Simulation summary

ordered Al0.5In0.5Sb [Amm2] was studied in PET-OMAD-S (machine-learned potential) (remark: doubtful: the cell and its end members may not have kept one structure), where its energy of mixing from InSb and AlSb in the Cmcm structure equals 21.69 meV/atom.